{"formula": "methylated amorphous SiO2 with 2.8 Si-CH3/nm² and 1.4 OH/nm² (model of SiOCH)", "case": "tricarbonyl(trimethylenemethane)ruthenium adsorbed on a full inhibitor layer of pivalic acid (bound by tBuCOOH + OH* → C5H9O2* + H2O; 0.7 per nm²), 1.45 nm² of surface per supercell", "xc": "transition-state theory on HSE06-D3(BJ)//r2SCAN+rVV10", "remark": "not checked against measurements; one patch of a glass that a learned potential made; the slab may have a lower form; with estimated vibrations", "lg(k_des/s⁻¹), molecular desorption, T = 150 °C": 11.4, "lg(k_des/s⁻¹), molecular desorption, T = 250 °C": 12.6}